## gaseous V(OMe)2⁺, triplet, cation of: dimethoxovanadium
PBE0-D3(BJ)//ωB97X-D3(BJ) results
remark: the singlet is spin-contaminated, so the true gap is probably about twice this
singlet–triplet electronic energy gap (ES − ET): 0.34 eV